First-principles data

Task: estimate the HSE06 ΔSCF on r2SCAN+rVV10 geometries result for a Hf atom (bonded to 4 N, and to 2 O of the surface) of intact adsorbed Hf(NEtMe)4 on clean m-HfO₂(1̄11) (coverage = 0.76/nm2) (remark: its lab check passed, but had no case like this; less sure for a transition metal in a compound).
Answer: Hf 4f7/2 BE shift from the substrate signal -0.91 eV